CoMnZn$_2$ in P4mm was studied in DFT (r2SCAN), where its cell parameter a equals 3.759 Å and its unit cell dimension c equals 7.326 Å.

In2TeS in Cm was studied in rev-vdW-DF2, where its average volume per atom equals 31.4 Å³/atom.

Within WC, the neutral point defect V$_{\mathrm{Ba}}$ in BaCuSn in P6$_3$/mmc (24-atom cell) is found to have a density of states within about 0.4 eV of the Fermi energy of 0.791 states/eV per atom.

Within DFT-LDA, the CoPt(001) surface in P4/nmm (14.4 Å film) is found to have a total magnetic moment per atom of 1.02 Bohr magnetons per atom.